First-principles data

ordered Zn0.2Cd0.8S0.8Se0.2 (space group P1, No. 1) | WC (remark: doubtful: it includes the strain energy of another functional's geometry) | formation energy: -0.64 eV atom⁻¹
CaLaIr4AsP3 (space group Imm2, No. 44) | PET-OMat-S (machine-learned potential) | formation energy: -0.80 eV atom⁻¹
ordered W0.4Mo0.6S0.4Se1.6 (space group Cm, No. 8) | HSE06+D3(BJ) (remark: doubtful: it includes the strain energy of another functional's geometry) | formation energy: -0.75 eV atom⁻¹
ScHfN2 (space group R-3m) | HSE06 (remark: doubtful: it includes the strain energy of another functional's geometry) | formation energy: -2.00 eV atom⁻¹
BaLa8Ir4 (space group C2/m) | TM (remark: doubtful: it includes the strain energy of another functional's geometry) | formation energy: -0.38 eV atom⁻¹
ScZr2Fe (space group Pnma) | r2SCAN | formation energy: 0.05 eV atom⁻¹
Mn4FeNi5 (space group P2/m, No. 10) | PBEsol | formation energy: 0.00 eV atom⁻¹
CoGa2Al6 (space group Immm, No. 71) | r2SCAN | formation energy: -0.16 eV atom⁻¹
Cd5HgS2Se4 (space group P1, No. 1) | PBEsol | formation energy: -0.51 eV atom⁻¹
SrMgSi4 (space group P6/mmm) | r2SCAN | formation energy: -0.06 eV atom⁻¹
Sb2S2Te (space group R-3m, No. 166), two-dimensional (2D) nanosheet, 1-layer | PET-OMat-S+D3(BJ) (machine-learned potential) | formation energy: -0.15 eV atom⁻¹
SrAg2Al2 (space group I4/mmm) | LDA (remark: doubtful: it includes the strain energy of another functional's geometry) | formation energy: -0.28 eV atom⁻¹